Computed values

When Te on Zn's site in ZnBe3Te4 in P-43m is calculated with r2SCAN with HSE06 band edges, the (-/2-) charge transition level above the VBM is 1.79 eV and the (-/2-) charge transition level below the CBM is 0.93 eV. We ran DD-RSH-CAM on Bi(Ba) in orthorhombic Ba2Bi2O7 in Imma (site 4a at 0 0 0) (remark: further charges may be stable) and found that its (+/0) charge transition level above the VBM is 2.29 eV and its (+/0) charge transition level below the CBM is 0.01 eV. We ran r2SCAN meta-GGA on the S(Si)-Se(Si) complex in Si and found that its (2+/+) charge transition level above the VBM is 0.43 eV and its (+/0) charge transition level above the VBM is 0.67 eV. We ran HSE06 hybrid DFT on Se vacancy in In2TeSe4 in I4/m and found that its (2+/0) charge transition level above the VBM is 0.65 eV, its (2+/0) charge transition level below the CBM is 1.40 eV, its (0/2-) charge transition level above the VBM is 1.78 eV and its (0/2-) charge transition level below the CBM is 0.27 eV. We ran HSE06 hybrid DFT on Cl(O) in triclinic H2I3O9Rb in P1 (site 1a at 0.0 0.58 0.06) and found that its (+/0) charge transition level above the VBM is 2.66 eV, its (+/0) charge transition level below the CBM is 2.18 eV, its (0/-) charge transition level above the VBM is 2.72 eV and its (0/-) charge transition level below the CBM is 2.12 eV. When Te(i) in orthorhombic SbScTe3 in Pnma is calculated with r2SCAN+rVV10 with HSE06 band edges (remark: further charges may be stable), the (0/2-) charge transition level above the VBM is 0.80 eV and the (0/2-) charge transition level below the CBM is 0.35 eV. When F vacancy in AgMgGaF6 in P-31c is calculated with HSE06 hybrid DFT, the (+/-) charge transition level above the VBM is 3.04 eV and the (+/-) charge transition level below the CBM is 1.52 eV. We ran DD-RSH-CAM on v(Ca) in hexagonal BCa3O3Sb in P63/mmc (site 4f at 1/3 2/3 0.61) (remark: further charges may be stable) and found that its (-/2-) charge transition level above the VBM is 1.05 eV and its (-/2-) charge transition level below the CBM is 2.39 eV. When v(O) in tetragonal CaO4Se in I41/a is calculated with DD-RSH-CAM (remark: further charges may be stable), the (2+/0) charge transition level above the VBM is 3.24 eV and the (2+/0) charge transition level below the CBM is 4.88 eV. We ran r2SCAN with HSE06 band edges on N(O) in orthorhombic O7P2Zr in Pnnm (site 2c at 0 0.5 0) (remark: The perfect crystal gains by a distortion that a defect or a carrier set off in another calculation, so it is probably unstable at 0 K, and these numbers are for the undistorted form) and found that its (+/0) charge transition level above the VBM is 1.08 eV, its (+/0) charge transition level below the CBM is 4.99 eV, its (0/-) charge transition level above the VBM is 2.21 eV and its (0/-) charge transition level below the CBM is 3.86 eV. We ran DD-RSH-CAM on W(i) in orthorhombic CN4Si2 in Aea2 and found that its (4+/3+) charge transition level above the VBM is 0.52 eV, its (4+/3+) charge transition level below the CBM is 6.94 eV, its (3+/2+) charge transition level above the VBM is 1.48 eV, its (3+/2+) charge transition level below the CBM is 5.98 eV, its (2+/+) charge transition level above the VBM is 2.15 eV and its (2+/+) charge transition level below the CBM is 5.31 eV. When Ge(i) in triclinic Ca5Ge3O11 in P-1 is calculated with DD-RSH-CAM (remark: further charges may be stable), the (4+/2+) charge transition level above the VBM is 3.06 eV, the (4+/2+) charge transition level below the CBM is 4.09 eV, the (2+/0) charge transition level above the VBM is 4.78 eV and the (2+/0) charge transition level below the CBM is 2.37 eV.